DFT results

When BiNiB3O7 (Aem2) is calculated with r2SCAN+U (remark: without LO-TO splitting), the highest Γ-point phonon frequency is 1129 cm-1.

When Ni2FeRhO6 (R3) is calculated with r2SCAN+U (remark: without LO-TO splitting), the highest Γ-point phonon frequency is 644 cm-1.

We ran r2SCAN on MgSn(AsO4)2 (C2/m) (remark: without LO-TO splitting) and found that its highest Γ-point phonon frequency is 965 cm-1.

We ran r2SCAN+rVV10 on MnFeS2 (P-4m2) (remark: without LO-TO splitting) and found that its highest Γ-point phonon frequency is 328 cm-1.